Calculated properties

Compound & Space group & System & Functional & Remark & Result \\
\hline
rock-salt InAs & Fm-3m & - & HSE & doubtful & DOS within ~0.4 eV of E$_{F}$ 0.465 states/eV per atom \\
Zr4NbCN4 & Cm & - & r²SCAN & - & DOS within ~0.4 eV of E$_{F}$ 0.344 states/eV per atom \\
Hf$_{2}$TaS$_{2}$Se$_{4}$ & P3m1, No. 156 & neutral tantalum on the hafnium site (Ta$_\text{Hf}$) (next to 3 S and 3 Se), 36-atom cell & HISS & - & DOS within ~0.4 eV of E$_{F}$ 0.285 states/eV per atom \\
Hf$_{2}$CoAl$_{8}$ & P4/mmm, No. 123 & neutral vacant aluminum site (Va$_\text{Al}$) (site 2 of 3), 33-atom cell & HSE12 & - & DOS within ~0.4 eV of E$_{F}$ 0.263 states/eV per atom \\
Cu2VSe4 & P-42m & - & HSE06+D3(BJ) & - & DOS within ~0.4 eV of E$_{F}$ 0.441 states/eV per atom \\
Sn6Ge5Si & P3m1 & - & GGA-PBEsol & - & DOS within ~0.4 eV of E$_{F}$ 0.201 states/eV per atom \\
Cd$_{2}$SnGeAs$_{4}$ & I-42m, No. 121 & neutral cadmium on the tin site (Cd$_\text{Sn}$), 32-atom cell & r²SCAN & - & DOS within ~0.4 eV of E$_{F}$ 0.294 states/eV per atom \\
Ta$_{3}$W$_{2}$Fe & P4/mmm, No. 123 & osmium substituting for iron (Os$_\text{Fe}$), 1 in 4 & GGA-PBEsol & - & DOS within ~0.4 eV of E$_{F}$ 0.637 states/eV per atom; spin polarization near E$_{F}$ 16.82 %; total spin moment per cell 1.977 Bohr magnetons; largest atomic spin magnetic moment 1.070 Bohr magnetons \\
HfZrCN & P4mm & - & SCAN+rVV10 & - & DOS within ~0.4 eV of E$_{F}$ 0.227 states/eV per atom \\
Ba$_{2}$Au$_{3}$Zn$_{4}$Sn & P-4m2, No. 115 & neutral vacant zinc site (Va$_\text{Zn}$) (site 3 of 3), 30-atom cell & BEEF-vdW & - & DOS within ~0.4 eV of E$_{F}$ 0.514 states/eV per atom \\
Sc6Sb5Se & C2/m & neutral Sc vacancy (site 1 of 2), 36-atom cell & r²SCAN & - & DOS within ~0.4 eV of E$_{F}$ 0.216 states/eV per atom \\
tetragonal Au2 Si2 Sm1 & I4/mmm & calcium atom occupying a samarium lattice site, sublattice concentration 1/5 & r²SCAN & - & DOS within ~0.4 eV of E$_{F}$ 0.597 states/eV per atom; spin polarization near E$_{F}$ 54.02 %; total spin moment per cell 22.57 Bohr magnetons; largest atomic spin magnetic moment 5.295 Bohr magnetons \\
V2MoRu & P4/mmm & Ni substituting for Ru, 1 in 8 & r²SCAN & - & DOS within ~0.4 eV of E$_{F}$ 0.670 states/eV per atom \\
A15 Nb$_{3}$Au & - & - & r2SCAN+SOC & - & DOS within ~0.4 eV of E$_{F}$ 1.144 states/eV per atom \\
MgYAg$_{6}$ & C2/m, No. 12 & neutral vacant silver site (Va$_\text{Ag}$) (next to 8 Ag, 3 Mg and 1 Y), 32-atom cell & HSE & - & DOS within ~0.4 eV of E$_{F}$ 0.345 states/eV per atom \\
HfTiNi$_{2}$Si$_{2}$ & Pmn2$_{1}$, No. 31 & - & SOGGA & - & DOS within ~0.4 eV of E$_{F}$ 0.488 states/eV per atom \\
Cu$_{3}$SbS$_{4}$ & P-43m, No. 215 & tungsten substituting for antimony (W$_\text{Sb}$), 1 in 4 & GAM & - & DOS within ~0.4 eV of E$_{F}$ 0.208 states/eV per atom \\
Ba2Ag3Al4Sn & P-4m2 & - & GGA-PBEsol & doubtful: it relaxed to a cell whose proportions differ from the given one's by over 8% & DOS within ~0.4 eV of E$_{F}$ 0.547 states/eV per atom \\
La8As3PSe4 & R-3m & - & HSE & - & DOS within ~0.4 eV of E$_{F}$ 0.338 states/eV per atom \\
CaCuO$_{2}$ & P4/mmm, No. 123 & tungsten substituting for copper (W$_\text{Cu}$), 1 in 8 & r²SCAN & - & DOS within ~0.4 eV of E$_{F}$ 0.173 states/eV per atom \\
W$_{3}$Mo$_{3}$Pt$_{2}$ & P4mm, No. 99 & manganese substituting for tungsten (Mn$_\text{W}$) (next to 2 Mo, 4 Pt and 6 W), 1 in 12 & TASK & - & DOS within ~0.4 eV of E$_{F}$ 0.718 states/eV per atom; spin polarization near E$_{F}$ -2.88 %; total spin moment per cell 3.126 Bohr magnetons; largest atomic spin magnetic moment 3.813 Bohr magnetons \\
VRu$_{2}$Zn & P4/mmm, No. 123 & - & LDA & - & DOS within ~0.4 eV of E$_{F}$ 0.685 states/eV per atom \\
CuGe3As4 & Pmn21 & Sb substituting for As (site 1 of 3), 1 in 16 & vdW-DF2 & - & DOS within ~0.4 eV of E$_{F}$ 0.298 states/eV per atom \\
Rh$_{3}$Co$_{13}$ & P-6m2, No. 187 & manganese substituting for rhodium (Mn$_\text{Rh}$) (site 1 of 2), 1 in 9 & GGA-PBEsol & - & DOS within ~0.4 eV of E$_{F}$ 1.210 states/eV per atom; spin polarization near E$_{F}$ -29.35 %; total spin moment per cell 71.74 Bohr magnetons; largest atomic spin magnetic moment 2.733 Bohr magnetons \\
LaRh$_{2}$P$_{2}$ & Fmmm, No. 69 & arsenic substituting for phosphorus (As$_\text{P}$) (4-fold site), 1 in 12 & r2SCAN+SOC & - & DOS within ~0.4 eV of E$_{F}$ 0.397 states/eV per atom \\
Sc$_{5}$SnBi$_{4}$ & I4/m, No. 87 & - & GGA-PBEsol & - & DOS within ~0.4 eV of E$_{F}$ 0.351 states/eV per atom \\
MgScNb2N4 & P2/m & neutral Sc vacancy, 32-atom cell & vdW-DF-C09 & - & DOS within ~0.4 eV of E$_{F}$ 0.322 states/eV per atom \\
La2ScZn3Ga4 & C222 & Au substituting for Zn (4-fold site), 1 in 9 & r2SCAN+SOC & - & DOS within ~0.4 eV of E$_{F}$ 0.396 states/eV per atom \\
Mg$_{5}$IrPd$_{4}$ & P4/mmm, No. 123 & nickel substituting for iridium (Ni$_\text{Ir}$), 1 in 4 & GGA-PBEsol & - & DOS within ~0.4 eV of E$_{F}$ 0.307 states/eV per atom \\
TiCoPtAl & I-4m2, No. 119 & - & GGA-PBEsol & - & DOS within ~0.4 eV of E$_{F}$ 0.628 states/eV per atom \\
CuPS & Pnma, No. 62 & selenium substituting for phosphorus (Se$_\text{P}$), 1 in 8 & GGA-PBEsol & - & DOS within ~0.4 eV of E$_{F}$ 0.186 states/eV per atom \\
ZrNi$_{2}$Si$_{2}$ & I4/mmm, No. 139 & iridium substituting for silicon (Ir$_\text{Si}$), 1 in 10 & OFR2 & - & DOS within ~0.4 eV of E$_{F}$ 0.620 states/eV per atom \\